Calculated properties

Formula	Symmetry	Case	Functional	Remark	CBM depth below vacuum [eV]
K2NiF4 (potassium nickel fluoride)	#139	(001)-oriented surface, 19.4 Å thick	DFT-HSE06	not the ground state; doubtful	0.6
MgCd4S3Se2	R3m	(11-20) surface, 4.2 Å film	DFT-HSE06	-	3.4
ZnHfN2 (zinc hafnium nitride)	#166	(11-20)-oriented surface, 13.2 Å thick	DFT-PBEsol	-	3.0
Sr3AsBi	Pmmn	(100) surface, 7.2 Å film	DFT-r2SCAN	-	3.5
RbLi2F3	I4/mmm	(100) surface, 9.6 Å film	DFT-PBEsol	-	0.9
ordered Zr0.75Ti0.25Se2	#166	2D sheet, 2 ML	rev-vdW-DF2	-	5.6
CaO2	Immm	(001) surface, 11.4 Å film	DFT-r2SCAN	-	1.8
ordered In0.25Ga0.75Se0.75S0.25	-	V_Se (q = 0) (next to 1 Ga and 2 In) in a sheet, calculated in a cell of 32 atoms	rVV10	doubtful	4.4